According to HSE06 (partly with r2SCAN force constants) + T-matrix and Boltzmann transport, the point defect Li_C in 4H-SiC (4H phase, Li displaced from the quasi-cubic C site into an interstitial-vacancy-like geometry, +3 charge state, 1×10²⁰ defects per cm³, without phonon-electron scattering, isotropic average) (remark: the same calculation in r2SCAN missed its lab check on dopants that give free carriers; the defect's scattering is probably a little low; from a small supercell, whose images affect the defect strongly) has a phononic thermal conductivity k_ph at 200 K of 283 W/m·K, a phononic thermal conductivity k_ph at 400 K of 131 W/m·K and a phononic thermal conductivity k_ph at 600 K of 91.9 W/m·K. At the HSE06 (partly with r2SCAN force constants) + T-matrix and Boltzmann transport level, Sc on C's site in C (Fd-3m) (charge -1, no free-carrier scattering, 1e20 defects/cm³) (remark: the same calculation in r2SCAN missed its lab check on dopants that give free carriers; may not be converged in the phonon mesh; from a small supercell, whose images affect the defect strongly) shows a phononic thermal conductivity k_ph at 200 K of 679 W/m·K, a phononic thermal conductivity k_ph at 400 K of 461 W/m·K and a phononic thermal conductivity k_ph at 600 K of 417 W/m·K.